Calculated properties

bare W(110), MoO2Cl2 adsorbed on a full inhibitor layer of bis(dimethylamino)dimethylsilane (bound by SiMe2(NMe2)2 → SiC4H12N* + C2H6N*; 1.3 per nm²), 1.48 nm² cell / transition-state theory on rev-vdW-DF2//r2SCAN+rVV10 (remark: not checked against measurements; with estimated vibrations) / activation energy for molecular desorption from the Arrhenius equation at 400 °C 2.79 eV / log10 of the rate coefficient for molecular desorption in s⁻¹ at 250 °C -8.9 / log10 of the rate coefficient for molecular desorption in s⁻¹ at 400 °C -2.9 / log10 of the rate coefficient for molecular desorption in s⁻¹ at 550 °C 0.9
clean TiN(100), tricarbonyl(trimethylenemethane)ruthenium adsorbed on a full inhibitor layer of benzenethiol (bound by PhSH → C6H5S* + ½ H2; 2.8 per nm²), less one molecule per cell,, supercell area of 1.78 nm² / transition-state theory on r2SCAN+rVV10 (remark: not checked against measurements; its electronic state is in doubt; with estimated vibrations) / activation energy for molecular desorption from the Arrhenius equation at 250 °C 1.05 eV / log10 of the prefactor of molecular desorption in s⁻¹ at 250 °C 19.3 / log10 of the rate coefficient for molecular desorption in s⁻¹ at 150 °C 6.8 / log10 of the rate coefficient for molecular desorption in s⁻¹ at 250 °C 9.2 / log10 of the rate coefficient for molecular desorption in s⁻¹ at 350 °C 10.8
amorphous Al2O3 with 7.2 OH/nm², Mo(CO)6 adsorbed on a full inhibitor layer of acetic acid (bound by AcOH + OH* → C2H3O2* + H2O; 5.4 per nm²), less one molecule per cell,, supercell area of 1.11 nm² / transition-state theory on optB88-vdW//r2SCAN+rVV10 (remark: not checked against measurements; one patch of a glass that a learned potential made; the reference layer relaxed to a lower form; the slab has a lower form; with estimated vibrations) / activation energy for molecular desorption from the Arrhenius equation at 250 °C 0.77 eV / log10 of the rate coefficient for molecular desorption in s⁻¹ at 150 °C 7.3 / log10 of the rate coefficient for molecular desorption in s⁻¹ at 250 °C 9.0 / log10 of the rate coefficient for molecular desorption in s⁻¹ at 350 °C 10.2
bare Cu(111), RuO4 adsorbed on a full inhibitor layer of pyridine (bound by pyridine → C5H4N* + ½ H2; 4.7 per nm²), 1.48 nm² cell / transition-state theory on r2SCAN+rVV10 (remark: not checked against measurements; the inhibitors move aside, over an unknown barrier; with estimated vibrations) / activation energy for molecular desorption from the Arrhenius equation at 250 °C 2.70 eV / log10 of the prefactor of molecular desorption in s⁻¹ at 250 °C 17.0 / log10 of the rate coefficient for molecular desorption in s⁻¹ at 150 °C -15.1 / log10 of the rate coefficient for molecular desorption in s⁻¹ at 250 °C -9.0 / log10 of the rate coefficient for molecular desorption in s⁻¹ at 350 °C -4.8